Calculated properties

At the WC level, the manganese gallium nitride Mn₃GaN (#221) shows a N(E) within ~0.2 eV of EF of 0.649 states/eV per atom, a DOS spin polarization near EF of -27.27 % and a largest atomic spin magnetic moment of 0.900 μB. Measurements on Mn3GaN (Pm-3m) find an ordered moment of 2.34 μB (cubic, for Mn, 4.2 K). At the LDA level, ordered Sn₀.₅Ge₀.₅Te (#166) (+3.6% biaxial strain in the (0001) plane) (remark: without LO-TO splitting) shows a highest phonon wavenumber at q = 0 (without LO–TO splitting) of 137 1/cm. According to PBE, CdSnSTe (R3m) has a ρ_calc of 4.999 g/cc, a mean distance to the closest neighbouring atom of 2.714 Å, a lattice parameter a of 4.818 Å, a c-axis lattice parameter of 19.37 Å and an average of the 4 shortest interatomic distances from the Sn site of 2.835 Å. At the PBE level, TaWMo2P4 (Cm) shows a lattice parameter a of 8.600 Å, a b of 3.256 Å, a c-axis lattice parameter of 8.597 Å, a ρ_calc of 9.472 g/cc, a mean distance to the closest neighbouring atom of 2.465 Å and an angle between the a and c axes of the conventional cell of 97.66 degrees. According to PBE, the tungsten manganese iron boride W₄MnFeB₄ (#83) has a volume of 10.6 Å³ per atom. At the r2SCAN+D3(BJ) level, the lanthanum bismuth aluminum oxide LaBiAl₂O₆ (#132) (-3% biaxial strain in the (001) plane, other dimensions held) shows a hole effective mass (harmonic mean over directions) of 0.595 m₀, an E_strained − E_unstrained of 33.09 meV atom⁻¹ and a mean in-plane stress σ∥ (positive = tensile) of -17.46 GPa. At the PET-MAD-S 1.6+D3(BJ) (machine-learned potential) level, Ga₄TeSeS₂ (#156) (-3% biaxial strain in the (0001) plane) (remark: without LO-TO splitting) shows a highest phonon wavenumber at q = 0 (without LO–TO splitting) of 356 1/cm. At the PBEsol level, beta-Y₂Si₂O₇ (#12) (+3% uniaxial strain along [001]) shows a CBM effective mass of 0.49 m₀. At the r2SCAN+rVV10 level, B₆P₅N (#8) (+4.5% shear strain between [100] and [010]) shows a CBM effective mass of 0.36 m₀. According to PBE, the hafnium cobalt silicide Hf₃Co₂Si₃ (#63) has a net magnetization of 0.05 Bohr magnetons per atom. According to r2SCAN, HgAg₂SiTe₄ (#121) has a volume of 31.6 Å³ per atom. At the PBEsol level, ordered InP₀.₇₅As₀.₂₅ (#166) (-0.8% biaxial strain in the (10-10) plane) shows a N(E) within ~0.2 eV of EF of 0.488 states/eV per atom, an E_strained − E_unstrained of 1.016 meV atom⁻¹ and a mean in-plane stress σ∥ (positive = tensile) of -1.046 GPa. At the PBEsol level, Sn3Ge2Pb (Imm2) shows a N(E) within ~0.2 eV of EF of 0.121 states/eV per atom. At the PET-OMat-S (machine-learned potential) level, the tin silicide SnSi₁₁ (#115) (remark: without LO-TO splitting) shows a highest phonon wavenumber at q = 0 (without LO–TO splitting) of 493 1/cm. According to MACE-MPA-0 (machine-learned potential), rhombohedral GaLaO₃ has a VRH shear modulus G of 79.79 GPa, a Hill-averaged Young's modulus of 207.2 GPa, a Poisson's ratio (Hill) of 0.298, an isotropic aggregate VP of 6.286 km s⁻¹, a polycrystalline transverse sound velocity of 3.370 km s⁻¹ and an elastic-constant Debye temperature TD of 487.6 K. At the LDA level, ordered ZnBr₁.₅I₀.₅ (#187) shows a ρ_calc of 4.829 g/cc, a mean distance to the closest neighbouring atom of 2.529 Å, a lattice parameter a of 4.382 Å, a c-axis lattice parameter of 10.29 Å and an average of the 5 shortest interatomic distances from the Zn site of 2.547 Å. According to PBE, the Fe-Pt-Co compound FePtCo (#156) has a volume of 13.2 Å³ per atom. According to PBE, ordered Ge₀.₃Si₀.₇ (#8) has a minimum distance from Si to its nearest neighbors of 2.369 Å and a longest Si bond length in the first coordination shell of 2.434 Å. At the PBE level, the Co-Pd compound Co₄Pd (#71) shows a volume of 11.9 Å³ per atom. According to PBEsol, the indium vanadium nitride In₃V₃N₈ (#174) (-0.8% biaxial strain in the (0001) plane) (remark: doubtful: the gap is so narrow that the bands may be crossed or inverted) has a computed smallest valence-to-conduction band gap at the same k-point of 0.768 eV. According to PBE, Ti6AlSiC4 (P-6m2) (-1% uniaxial strain along [1-100]) has a N(E) within ~0.4 eV of EF of 0.325 states/eV per atom, an E_strained − E_unstrained of 1.317 meV atom⁻¹ and a uniaxial stress σ (positive in tension) of -3.264 GPa. According to PBE, the Ti-Mo compound TiMo (#221) has a volume of 15.8 Å³ per atom. At the PBE level, ordered Ta₀.₂₅Nb₀.₇₅C (#187) (+1.6% biaxial strain in the (0001) plane) shows a computed VBM–CBM gap of 0.00 eV. At the PBE level, β-Si₃N₄ (started as P63) shows a ρ_calc of 3.104 g/cc, a mean distance to the closest neighbouring atom of 1.750 Å, a lattice parameter a of 7.686 Å, a c-axis lattice parameter of 2.934 Å and a min. NN distance for Si of 1.748 Å. Experiment gives Si3N4 (P63/m) a density of 3.1 g/cm³ (β, ceramic, hot-pressed) and a = 7.608, c = 2.911 Å (β).